Q: What does HSE06 give for VTiNb2S8 (Cm, monoclinic) (biaxially strained by +2% in the (001) plane)?
A: The magnetic moment is 0.17 Bohr magnetons per atom.

Task: estimate the GGA-PBEsol result for ordered NbAs0.5P1.5 (Cm, monoclinic) (-1.5% strain applied along the [001] axis).
Answer: volume per atom 16.0 Å³/atom

Task: estimate the GGA-PBEsol result for indium(III) antimonide (InSb) (F-43m, cubic) (in the unit cell of GaSb).
Answer: bulk modulus K 100 GPa
As measured, unstrained InSb (zincblende, F-43m) has a bulk modulus of 47 GPa.

Task: estimate the GGA-PBEsol result for Mo5W (P2/m, monoclinic).
Answer: a-axis lattice constant 2.717 Å, unit-cell parameter b 4.437 Å, lattice constant c 7.675 Å, D_calc 11.91 g/cc, mean NN distance 2.711 Å and β (conventional cell) 90.08 deg

Q: What does GGA-PBE give for NbTa5 (Pmmm, orthorhombic) (in the unit cell of Zr5Nb)?
A: The mean NN distance is 3.062 Å and the mean Ta-site bond distance (CN = 12) is 3.152 Å.

Q: What does LDA give for ScNiP (Pnma)?
A: The volume per atom is 13.2 Å³/atom.

Task: estimate the r2SCAN+rVV10 result for Sc2YN3 (C2/m, monoclinic) (biaxially strained by +1% in the (100) plane).
Answer: computed band gap 0.38 eV

Q: What does r2SCAN+rVV10 give for Ga2InAl5Sb2As6 (Pm, monoclinic) (+2% strain along [010], no Poisson relaxation)?
A: The computed band gap is 1.01 eV.

Q: What does PBE+D3(BJ) give for ReMo3S7Te (Cm, monoclinic)?
A: The min. Mo–1NN distance is 2.399 Å and the first-shell Mo bond distance (max.) is 2.423 Å.

Task: estimate the HSE06 result for NbTiCrN3 (P-3m1, trigonal).
Answer: computed band gap 0.00 eV

Task: estimate the r2SCAN+rVV10 result for ordered In0.5Al1.5O3 (R-3, rhombohedral) (remark: doubtful: it includes the strain energy of another functional's geometry).
Answer: heat of formation -2.98 eV/atom

Task: estimate the EAM (force field) result for FePtNi (I4mm).
Answer: wavenumber of the lowest-lying optical phonon at the Brillouin zone centre (negative if imaginary) 169.7 1/cm

Q: What does PBE0@PBE give for InAl5As3P3 (P1, triclinic) (+1.2% strain applied along the [100] axis)?
A: The computed minimum vertical band gap is 2.934 eV.

Q: What does SevenNet-l3i5 (machine-learned potential) give for CrNb3O8 (Immm, orthorhombic)?
A: The GH is 63.03 GPa and the Hill Young's modulus EH is 169.4 GPa.

Q: What does PBE+D3(BJ) give for Sc3B5N8 (P3m1, trigonal)?
A: The heat of formation is -0.45 eV/atom.

Q: What does GGA-PBE give for ordered Hf0.5Zr0.5O2 (Pc, monoclinic) ((001) biaxial strain, ε∥ = -1.5%, ε⊥ = 0)?
A: The computed minimum vertical band gap is 4.137 eV.

Task: estimate the GGA-PBE result for WMoCo3Ru3 (P-6m2) (at 5 GPa).
Answer: electronic density of states near the Fermi level (within about 0.2 eV) 0.794 states/eV per atom

Task: estimate the GGA-PBE result for TaTi2CrC4 (Cmmm, orthorhombic).
Answer: heat of formation -0.60 eV/atom

Task: estimate the r²SCAN result for Cu5Co3 (P-6m2).
Answer: electronic density of states near the Fermi level (within about 0.2 eV) 0.722 states/eV per atom, spin polarization ratio near the Fermi energy -60.22 % and highest spin moment of any atom 1.888 Bohr magnetons

Q: What does r²SCAN give for Ba3Mn2O8 (R-3m)?
A: The magnetic moment is 0.31 Bohr magnetons per atom.

Task: estimate the LDA result for MnPS3 (C2/m) (+2% biaxial strain in the (001) plane).
Answer: magnetic moment 0.00 Bohr magnetons per atom

Task: estimate the SevenNet-l3i5+D3(BJ) (machine-learned potential) result for LuSi2NbO8 (I-4m2) (+3% biaxial strain in the (001) plane).
Answer: E_strain 21.88 meV/atom and average in-plane stress (tensile positive) 9.932 GPa

Q: What does GGA-PBEsol give for Li3NaH8N4 (I-4, tetragonal)?
A: The volume per atom is 8.8 Å³/atom.

Task: estimate the GGA-PBEsol result for AlInPSb (Pmm2, orthorhombic) (+1.5% strain applied along the [100] axis).
Answer: volume per atom 27.2 Å³/atom